Calculated properties

With r²SCAN with a full core hole, we obtain for an O atom (neighbours Zn at 1.99 Å (which has 4 O), Zn at 2.09 Å (4 O), In at 2.16 Å (5 O), In at 2.26 Å (5 O)) in reduced-density amorphous InGaZnO₄ (ρ = 5.24 g cm⁻³) (quenched, defect-free, sample ID 1, 1 eV broadening applied, energy calibrant: measured ZnO peak) (remark: not checked against measurements; a learned potential made the glass) a peak cross-section of the O K-edge absorption (1st of 4 peaks) of 1.16 Mb, a peak cross-section of the O K-edge absorption (2nd of 4 peaks) of 0.52 Mb, a peak cross-section of the O K-edge absorption (3rd of 4 peaks) of 0.47 Mb and a peak cross-section of the O K-edge absorption (4th of 4 peaks) of 0.44 Mb.